DFT results

Compound, Symmetry, Case, Method, Remark, Result
"SiOCH, modeled as methylated amorphous SiO2 with 2.8 Si-CH3 and 1.4 OH per nm²", -, "reaction O-H* + AlMe2(OiPr) → O-AlMe2* + iPrOH (AlMe2(OiPr) = isopropoxodimethylaluminium), simulation cell cross-section 1.45 nm²", ωB97M-V//r2SCAN+rVV10, not checked against measurements; one patch of a glass that a learned potential made; the slab may have a lower form, "ΔE, separated reactants → adsorbed products -2.05 eV; overall energy change of reaction from isolated reactants to isolated products -0.59 eV; energy required to desorb the gaseous product 1.46 eV"
bare TiN(100), -, "SiH2I2 adsorbed on a full inhibitor layer of butanethiol (bound by BuSH → C4H9S* + ½ H2; 5.6 per nm²), 1.78 nm² cell, gas at 10 Pa", transition-state theory on optB88-vdW//r2SCAN+rVV10, not checked against measurements; the reference layer relaxed to a lower form; with estimated vibrations, "log10 of the equilibrium site occupancy (fraction of sites) by the intact molecule at 400 °C, neglecting reactions -10.9"
gas-phase reaction CH2NCCH → CHCNCH + H, -, -, PBE0-D3(BJ), -, "molar reaction enthalpy at 298 K 401.6 kJ/mol; ΔS_reaction (T = 298 K, P = 1 bar) 119 J/(mol K)"
Si2W, "I4/mmm, #139", "C11b structure, uniaxial compression along [100], all other stress components relaxed", r²SCAN, past the first instability in r2SCAN, frequency of the softest non-translational phonon mode in a small supercell under 12% compressive strain (negative values denote imaginary modes) -2.99 THz; frequency of the softest non-translational phonon mode in a small supercell under 14% compressive strain (negative values denote imaginary modes) -4.62 THz
aqueous-phase reaction between H2O and Si(OH)(OSiH3)(NHSiH3)2 forming SiH3(NH2) and Si(OH)2(OSiH3)(NHSiH3), -, "1 mol dm⁻³ in pure water, undissociated forms, no explicit solvent", ωB97M-V/C-PCM//B3LYP-D4, checked against only a few measurements, ΔG_rxn at 25 °C -40.9 kJ/mol
OH-terminated 4H-SiC(0001) (one OH per surface Si atom), -, "RuO4 adsorbed, simulation cell cross-section 0.98 nm²", optB88-vdW//r2SCAN+rVV10, not checked against measurements; an electron probably moves on adsorption; on the hexagonally stacked one of this polytype's two terraces, "molecular adsorption energy, E(surface + molecule) − E(surface) − E(molecule) -0.40 eV"
decomposition of surface-bound BHI to surface-bound BI and hydrogen adatom on Mo(110), -, -, RPBE//rev-vdW-DF2, not checked against measurements, reaction energy at infinite separation of the adsorbed species -0.06 eV
2H-AlN, -, "point defect Zr_Al, most favourable atomic arrangement for each defect charge", r²SCAN, not checked against measurements, "E(+/0) - E_VBM 4.06 eV; d(ET − EV)/dp, +1/0 level 6 meV/GPa; ∂(E_CBM − ε(+1/0))/∂P 36 meV/GPa"